Computed values

LDA predicts that Ag2TiCl6 in R-3 (remark: doubtful: it includes the strain energy of another functional's geometry) has a formation energy from the elements of -1.2 eV/atom.